Simulation summary

## Al3O3N (amorphous), reaction Al-N + H2O → Al-OH + H-N of one molecule with one Al-N bond, at one 1.82 Å bond picked as typical, with the attacked Al bonded to 2 O and 2 N, and the leaving N to 4 Al at angles of 106°, 115° and 127° to the bond
rev-vdW-DF2 on r²SCAN+rVV10 geometries results
remark: the same calculation in r2SCAN+rVV10 missed its lab check on reaction energies; a learned potential made the glass; other bonds change too; the search is unsure in glasses with a metal; the attacked bond doesn't fully break
net reaction energy E_rxn (reference: molecule in vacuum and empty glass matrix, negative values favorable): 0.17 eV

## indium mononitride (P6_3mc), a+c mixed-character threading dislocation, Burgers vector 1/3⟨11-23⟩, line along [0001], glide plane (1-100), core structure: 5/7 ring, dipole array with cores 21 Å apart
LAK on r²SCAN geometries results
remark: not checked against measurements; the cell has little or no gap, so it may not be converged
line energy of the dislocation, sum of core energy and elastic strain energy: 2.842 eV/Å

## amorphous SiO2 with 4.1 OH groups/nm², C atom (in C5H13O2Si; bonded to 3 H and O; one of 2 alike) of the adsorbed product of the step O-H* + Si(nPr)(OMe)3 → O-Si(nPr)(OMe)2* + MeOH, coverage 0.69 per nm²
r²SCAN on r²SCAN+rVV10 geometries results
remark: one small patch, and a learned potential made the glass; the surface is metastable, as it has a lower form; the product may have lower forms
C Bader charge (ground state): 0.46 e
Q_Bader of C (final state, incl. core-hole charge): -0.60 e
increase in the adsorbate's Bader electron population with the core hole (an overestimate of the charge transfer): 0.08
range (max − min) of C 1s shifts over like atoms in the initial-state approximation: 0.07 eV

## gaseous La(dmamp)3, dmamp: 1-dimethylamino-2-methyl-2-propoxo
PBE0-D3(BJ) results
dipole moment: 2.64 D
highest occupied molecular orbital eigenvalue, ε_HOMO: -6.05 eV
computed HOMO–LUMO gap: 5.70 eV
zero-point vibrational energy: 1568.0 kJ/mol
standard entropy S° at 298 K: 839 J/(mol K)
harmonic wavenumber of the strongest infrared band: 1237 1/cm

## a-InGaZnO4, O atom (bonded to 1 In and 3 Ga at 1.87 to 2.38 Å), defect-free, quenched sample 5
LAK on r²SCAN geometries results
remark: such values missed their lab check; a learned potential made the glass
¹⁷O QCC (C_Q): 2.49 MHz

## cyclo[C(CHCH3)CHCHCHCHCH](ads) + O(ads) → cyclo[C(CHCH2)CHCHCHCHCH](ads) + OH(ads) on Ru(0001)
rev-vdW-DF2 results
remark: not checked against measurements
reaction energy relative to isolated adsorbed species, without coadsorbate interactions: 0.37 eV

## gas-phase reaction Co(acac)(CO)2 → Co(CO)2 + acac, acac: acetylacetonato
a collision-limit estimate on PBE0-D3(BJ) results
remark: not checked against measurements; a ground state's spin is unsure
upper bound on log10(k∞/s⁻¹) at 200 °C: -19.8
upper bound on log10(k∞/s⁻¹) at 300 °C: -13.0
upper bound on log10(k∞/s⁻¹) at 400 °C: -8.3

## tantalum(IV) carbide (Fm-3m), bound Cl–vacancy pair, with the vacancy on the Ta site,, Cl next to 5 Ta and 9 C, host C displaced off the lattice sites
r²SCAN results
remark: not checked against measurements; the small cell strains the interstitial, raising its energy
Eb of interstitial Cl to the vacancy (no ZPE, Eb > 0 for attraction): 4.39 eV
E_bind(Cl_i–vacancy) incl. ZPE (attraction positive): 4.40 eV

## the gas-phase dissociation imidazole⁺ → C3H3N2⁺ (SMILES C1=CN=C[N]1) + H
ωB97M-V//ωB97X-D3(BJ) results
remark: not checked against measurements
energy of dissociation at 0 K: 4.93 eV

## β-Si3N4(0001) with 6.0 NH2/nm² and 6.0 NH/nm², gain peak (mostly the antisymmetric N-C stretch of CH3 bonded to N) in the infrared difference spectrum (after less before, reacting groups only, field normal to the surface, 20 cm-1 line width) of the step N-H* + HfCp(NMe2)3 → N-Hf(C5H5)(NMe2)2* + HNMe2, 1.5 nm² cell
r²SCAN+rVV10 results
remark: such values missed their lab check in r2SCAN+rVV10; the product may have lower forms
band position (harmonic approximation): 1162 1/cm

## NH2⁺ + Ge(NH2) + 2e⁻ fragmentation channel of gas-phase Ge(NH2)2 under electron impact
ωB97M-V//ωB97X-D3(BJ) results
remark: not checked against measurements
minimum energy thermochemically required for the reaction at 0 K: 14.70 eV

## Ge-alloyed polar Pca2₁ ZrO2 with Ge on 6.25% of cation sites, (001) film at +1% biaxial strain, one quasi-random Zr30Ge2O64 cell, uniform polarization reversal with oxygen crossing the cation planes, through Pbcm
PBEsol results
remark: the same calculation in r2SCAN+rVV10 missed its lab check; real films switch at far lower fields
theoretical intrinsic coercivity from the steepest slope of the polarization-reversal path, forward: 17.8 MV/cm
backward-switching intrinsic Ec, from the steepest gradient of the energy–polarization path: 17.9 MV/cm